According to GGA-PBE, Ti2VSi (space group Fm-3m) has a cell volume per atom of 14.7 Å³ per atom.
According to r²SCAN+rVV10, cubic Sr$_{3}$SbI$_{3}$ (space group Pm-3m) has a cell volume per atom of 41.8 Å³ per atom.
According to HSE, CsAuTe2 (space group Cmcm) has a cell volume per atom of 52.3 Å³ per atom.
According to r²SCAN+rVV10, Na5Ag2Cl7 (space group R-3m) has a cell volume per atom of 21.4 Å³ per atom.